Calculated properties

DD-RSH-CAM predicts that Ga on Si's site in α-Si3N4 in P31c (on the 6c site with 4 N neighbours at a mean 1.73 Å) (remark: this charge state isn't settled) has a nearest-neighbor Ga-N distance (charge state -3) of 1.86 Å and an off-center distance of the Ga dopant, charge state -3 of 0.05 Å.